Computed values

compound, symmetry, case, theory, remark, result
Si on C's site near the interface of nitrided SiO2 on the polar faces of 4H-SiC, -, "3.8 Å into the 4H-SiC from interface 1, the Si face, (0001), of 4H-SiC against nitrided SiO2, at a site bonded to 4 Si, Fermi level at the VBM of 4H-SiC, against Si and graphite", HISS, one site in one model; not checked against measurements, defect formation energy in charge state +2 3.79 eV; defect formation energy in charge state +1 3.53 eV; defect formation energy in charge state 0 3.95 eV
F on O's site in amorphous In-Ga-Zn oxide (In:Ga:Zn = 1:1:2), -, "at an O site originally bonded to Zn at 1.92 Å, Zn at 1.95 Å, In at 2.11 Å", hybrid DFT (HSE06), a learned potential made the glass; not checked against measurements; one site in one model, "Fermi level, counted upwards from the conduction band minimum, at which the ion takes two electrons and parts into a neutral O vacancy and a distant ion (charge +1) 0.15 eV"
bare monoclinic ZrO2(-111), -, "N atom (in C12H29N3Ta; bonded to 2 C and Ta; one of 2 alike) of reacted Ta(NtBu)(NEt2)3 (split into C12H29N3Ta (on O and Zr) and C4H10N (on Zr)), coverage 0.56 per nm²", r2SCAN ΔSCF on r2SCAN+rVV10 geometries, not checked against measurements; other products may be lower, shift in N 1s binding energy relative to N bonded to 2 C and Ta in gaseous TBTDET 0.66 eV; initial-state part of the N 1s shift (relative to N bonded to 2 C and Ta in gaseous Ta(NtBu)(NEt2)3) 1.56 eV; final-state (screening) part of the N 1s shift (relative to N bonded to 2 C and Ta in gaseous Ta(NtBu)(NEt2)3) -0.90 eV
non-crystalline In–Ga–Zn oxide with [In]:[Ga]:[Zn] = 3:2:1, -, "O atom (neighbours Ga at 2.09 Å (which has 5 O), In at 2.12 Å (5 O), In at 2.13 Å (6 O), In at 2.24 Å (6 O)), defect-free, quenched sample 4, 1 eV broadening, energy scale calibrated to ZnO's measured peak", r2SCAN with a full core hole, such values missed their lab check; a learned potential made the glass, onset energy of the oxygen K-edge NEXAFS spectrum at the 0.25 Mb level 531.87 eV; absorption-weighted mean photon energy ⟨E⟩ at the O K edge from 528 to 548 eV 538.44 eV; photon energy of the 1st of 2 absorption maxima at the oxygen K edge 533.5 eV; energy of the 2nd of 2 peaks in the O K-edge XANES 539.4 eV
TaSi₂, "P6₂22, No. 180", "freestanding 0.78-nm-thick (10-11)-oriented thin film, 20 atomic layers, both faces Si-terminated and cut 0.67 Å above the next Si layer, 300 K, current along [11-2-3]", DFT (r2SCAN), not checked against measurements, ballistic-limit G/W 1.90 G₀/nm; Sharvin conductance per unit area 0.190 ×10¹⁵ S/m²; per-area ballistic conductance ratio (G/A)/(G/A)_bulk 0.506; conductivity relative to bulk at the same constant relaxation time 0.169
ZnInGaO4, R3m, "La on In's site, ordered model, neutral, 1e20 defects/cm³", PBEsol (partly with r2SCAN force constants) + T-matrix and Boltzmann transport, "the same calculation in r2SCAN missed its lab check; the real, disordered material conducts heat much less well", average defect scattering rate of 3 THz phonons from mass contrast alone 3.5 ns⁻¹
polar orthorhombic (Pca21) HfO2 with Ti on 12.5% of the cation sites, -, "clamped to the polar phase's (111) plane at +2% biaxial strain, in its own lowest orientation, one quasi-random Hf28Ti4O64 cell", DFT (LDA), not checked against measurements, shortest pseudocubic lattice parameter 4.968 Å; intermediate pseudocubic lattice parameter 5.000 Å; pseudocubic long-axis length 5.220 Å
a 3-atom Zn cluster on Cu(100), -, "lowest form found, unreacted with the surface", DFT (PBEsol), the same calculation in r2SCAN+rVV10 missed its lab check, "binding energy per atom relative to isolated adatoms (positive = bound) 0.10 eV; adatom detachment energy (one atom, final state an isolated adatom) 0.16 eV; energy per metal atom referenced to the bulk phase of the metal -0.15 eV; per-atom atomization energy of the supported cluster, to free atoms and the bare surface 1.73 eV"
"cation-anion co-doped ZrO₂ (Y on 3.12% of metal sites, Cl on 1.56% of anion sites) in the antipolar orthorhombic Pbca phase", -, "stress-free, one quasi-random Zr31YO63Cl cell", DFT (r2SCAN), not checked against measurements, shortest pseudocubic lattice parameter 5.073 Å; intermediate pseudocubic lattice parameter 5.121 Å; pseudocubic long-axis length 5.291 Å
short-circuited Pt(001)/PbTiO₃(001)/Pt(001) capacitor with a tetragonal P4mm film, -, "17 cation planes thick, ending in TiO2, fcc Pt strained to fit the film, abrupt single-domain model, with Al in place of all the outermost cations at its top interface, polarized toward the top interface, at the interface that the polarization points away from", r2SCAN+rVV10, not checked against measurements, height of the first electrode layer above the film's outermost cations 2.32 Å; first-layer buckling of the electrode 0.00 Å; electrode Bader charge (half nearest the interface) 1.37 e/nm²; mean QTAIM charge of the outermost O atoms in the film -1.10 e; greatest out-of-plane protrusion of the film's O atoms past its interfacial cation layer 0.24 Å
"N replacing O, plus added H, near the interface of an amorphous Al₂O₃ layer on amorphous InGaZn₄O₇", -, 2.2 Å into the amorphous InGaZn4O7 from interface 1, HISS, one site in one model; includes a wider rearrangement of the stack; the passivant doesn't stay bonded at the defect; its depth differs with its charge; not checked against measurements, "defect passivation energy, H₂ molecule reference, mid-gap Fermi level of amorphous InGaZn₄O₇ (negative = energy released) -1.52 eV"
Mo₃Si, "Pm-3n, No. 223", "In in solid solution, rich limits set by the pure elements or spontaneous vacancies, ignoring other compounds", RPBE on r2SCAN geometries, the same calculation in r2SCAN missed its lab check; this route is in doubt, "activation energy for Mo-vacancy-mediated diffusion at equilibrium under Mo-rich conditions, referenced to the most stable site 5.96 eV; Si-rich equilibrium activation enthalpy of diffusion via V_Mo, with its most stable site as the zero of energy 3.92 eV"
otherwise H-covered Si(110), -, "band of the bend of SiH bonded to Ge and two Si (2 modes per cell) at the reacting site before the step GeH3* → GeH* + H2(g) (at two bonded surface atoms (Ge-GeH3 and Ge-H)), 1.3 nm² cell", r2SCAN+rVV10, not checked against measurements, IR intensity per cell from the dynamic dipole normal to the surface 1.1 km/mol
HF/H₃O⁺-mediated cleavage of the Ge–N bond in aqueous solution (oxidised germanium nitride surface modelled as a GeF₃-NH₂ cluster), -, "3 further explicit waters, etchant at 1 mol/L, its parts already together, associative path", ωB97M-V/C-PCM//B3LYP-D4, "this method missed its lab check; in ωB97M-V/SMD it lies below a neighboring minimum, so is no barrier from that side", "G_rel of the 2nd TS (H transfer, 25 °C, reference: reactants at infinite separation) -1.7 kJ mol⁻¹"
defect-free freestanding 1H-MoS₂ monolayer with one Br atom on it, -, -, r2SCAN+rVV10, r2SCAN+rVV10 missed the one such barrier measured; bonds of the sheet break open; new bonds form within the sheet; the top may be in a higher spin state; the atom probably desorbs more easily than it passes, penetration barrier through the sheet from the landing site 8.80 eV
reaction Al(CH3)2Cl* → Al(CH3)Cl* + CH3* on Al-terminated RuAl(100) precovered with 2.5 acac per nm², -, "1.61 nm² cell, acac: acetylacetonate", rev-vdW-DF2, this method missed its lab check on clean surfaces' barriers; the saddle has no imaginary mode on a rigid slab; any barrier to entering the layer is left out, saddle-point energy with respect to the gaseous reactant -0.80 eV
amorphous In-Ga-Zn oxide (In:Ga:Zn = 2:3:1), -, "In atom (neighbours O at 2.13, 2.14, 2.16, 2.19, 2.19 and 2.62 Å; nearest metal Ga at 3.04 Å; 1.94 Å from the defect) at an O vacancy (charge +2; the missing O was bonded to 1 In and 2 Ga; nearest metals In at 1.9 Å, Ga at 2.5 Å, Ga at 2.6 Å, Ga at 3.0 Å and Ga at 3.3 Å)", DFT (r2SCAN), "such values missed their lab check, which had only other elements; a learned potential made the glass", ¹¹⁵In quadrupolar coupling constant C_Q 312 MHz; electric field gradient asymmetry parameter 0.25
gaseous NbF5(PH3), -, name: pentafluoro(phosphine)niobium, G0W0@ωB97X-D3(BJ)//ωB97X-D3(BJ), not checked against measurements, "EB of occupied level 1 (numbered from the HOMO, degenerate levels grouped) 12.0 eV; EB of occupied level 2 (numbered from the HOMO, degenerate levels grouped) 14.1 eV; EB of occupied level 3 (numbered from the HOMO, degenerate levels grouped) 14.7 eV; EB of occupied level 4 (numbered from the HOMO, degenerate levels grouped) 14.8 eV; EB of occupied level 5 (numbered from the HOMO, degenerate levels grouped) 15.3 eV; EB of occupied level 6 (numbered from the HOMO, degenerate levels grouped) 15.5 eV"
O vacancy decorated with 2 F atoms near the amorphous La₂O₃/amorphous SiO₂ interface, -, 0.5 Å into the amorphous La2O3 from interface 1, hybrid DFT (HSE06), one site in one model; this method missed its lab check, "trap energy ET − EV for the 0/-2 transition, with respect to the a-La₂O₃ valence band 3.62 eV"
wurtzite AlN with As on 2.08% of the anion sites, -, "stress-free, Al48N47As cell, single domain", hybrid DFT (HSE06), not checked against measurements, "piezoelectric tensor component e33 1.54 C m⁻²; piezoelectric tensor component e31 -0.58 C m⁻²; piezoelectric tensor component e15 -0.32 C m⁻²; e31,f -1.03 C m⁻²"
CHCCH(CH)O adsorbed on the Ir (100) facet, -, -, rev-vdW-DF2, -, minimum bond length from adsorbed-species carbon to surface iridium 2.05 Å; minimum bond length from adsorbed-species oxygen to surface iridium 2.11 Å; internal C-H bond length of the adsorbate 1.10 Å; longest carbon-carbon bond length in the adsorbate 1.54 Å; internal C-O bond length of the adsorbate 1.47 Å
the reactant complex of the gas-phase ligand exchange IrCl(CO)3 + Al(C2H5)3 → Ir(C2H5)(CO)3 + Al(C2H5)2Cl, -, singlet, PBE0-D3(BJ)//ωB97X-D3(BJ), not checked against measurements, H − H(separated reactants) at 298 K -58.5 kJ mol⁻¹
a 2-atom Au cluster on bare rutile TiO2(110), -, unreacted with the surface, DFT (PBEsol), the same calculation in r2SCAN+rVV10 missed its lab check; depends on the slab's thickness, energy of the heaped or upright form relative to the flat-lying form 0.72 eV
rock-salt PbSe, Fm-3m, interstitial Pt, DD-RSH-CAM, a lower state may be missing; this method missed its lab check, only stable charge state 0.00 e
Cl diffusion along the Mo Σ13(431)[-111] symmetric tilt GB (bcc), -, -, DFT (r2SCAN), this method missed its lab check, "activation energy for diffusion along [-111] (including any defect formation energy) 0.80 eV; activation energy for diffusion along [2-57] (including any defect formation energy) 2.51 eV; minimum activation energy over directions, referenced to bulk diffusion -2.27 eV; Qgb − Qv + E_seg (minimum over directions, E_seg < 0 for segregation) -4.01 eV"
interstitial H in amorphous Sn-Zn-O with an Sn/Zn atomic ratio of 2/1, -, mean over sites, DFT (r2SCAN), "a learned potential made the glass; not checked against measurements; the RPA puts such levels lower in energy; some of its traps are shallow in r2SCAN, and may ionise in a larger cell", "(+1/-1) thermodynamic transition level below the conduction band edge -0.87 eV; depth of the ε(+1/-1) transition level below the CBM, after any downhill hop at each charge -0.92 eV"
bond-switching model of amorphous SiO₂ at normal density, -, "one HF molecule, at one cell's lowest site, centred 2.64 Å from the nearest atom of the undisturbed glass, closest contact H to O 1.75 Å, at rest", r2SCAN+rVV10, the glass is a bond-switching model, harmonic vibrational frequency of the guest's highest mode with the glass atoms frozen 3650 cm⁻¹; harmonic vibrational frequency of the guest's 2nd highest mode with the glass atoms frozen 710 cm⁻¹; 3rd highest harmonic frequency of the guest (host atoms fixed) 600 cm⁻¹; harmonic vibrational frequency of the guest's 4th highest mode with the glass atoms frozen 170 cm⁻¹; harmonic vibrational frequency of the guest's 5th highest mode with the glass atoms frozen 100 cm⁻¹; harmonic vibrational frequency of the guest's 6th highest mode with the glass atoms frozen 50 cm⁻¹
a shorted capacitor of polar (Pca21) Hf0.5Zr0.5O2 (111) between Ru(0001) electrodes, -, "6 cation planes thick, ordered alloy, hcp Ru strained to fit the film, abrupt single-domain model, polarization counted from cubic fluorite, with In in place of all the outermost cations and 1/2 O removed for each outermost cation at its top interface", PBEsol with a finer k-mesh on r2SCAN+rVV10 geometries, not checked against measurements, energy per unit area for upward polarization relative to downward -0.60 J m⁻²
rock salt GaN with Mg on 25% of the cation sites and W on 8.33% of the cation sites, -, "stress-free, one quasi-random Ga32Mg12W4N48 cell", r2SCAN+rVV10, -, effective coordination number of N 5.6; mean bond length around N 2.111 Å
exchange reaction WH₂Cl₄(g) + SiH₄(g) → WH₃Cl₃(g) + SiH₃Cl(g), -, -, PW6B95-D3(BJ)//ωB97X-D3(BJ), not checked against measurements; a lower saddle may exist, activation enthalpy at 298 K relative to the separated reactants on the singlet surface 21.0 kJ mol⁻¹
(0001) surface of β-Si₃N₄ covered with NH₂ (6.0 nm⁻²) and NH (6.0 nm⁻²), -, "reaction N-Al(NH2)(OiPr)* + NH3 → N-Al(NH2)2* + iPrOH (co-reactant's ligand exchange; following N-H* + AlMe2(OiPr) → N-AlMe(OiPr)* + CH4 and then N-AlMe(OiPr)* + NH3 → N-Al(NH2)(OiPr)* + CH4; the grafted Al is bonded to one N and two NH2 of the surface), 1.50 nm² cell", r2SCAN+rVV10, -, "zero-point energy correction to the transition-state energy relative to the separated reactants 0.08 eV; zero-point vibrational energy (ZPVE) correction to the energy of reaction, from separated reactants to separated products 0.03 eV"
clean (111) surface of platinum, -, "C atom (in C2H6Si; bonded to 3 H and Si; one of 2 alike) of the adsorbed product of the step SiMe3* → SiMe2* + Me* (earlier: SiMe3(NMe2) dissociates at its bond to NMe2), coverage 0.94 per nm²", PBEsol ΔSCF on r2SCAN+rVV10 geometries, not checked against measurements; the program warned about the relaxation's electronic state; the product may have lower forms, "core-level C 1s binding-energy shift (relative to C bonded to 3 H and Si in gaseous SiMe3(NMe2), after adding the adsorbate-free surface's work function) -0.42 eV"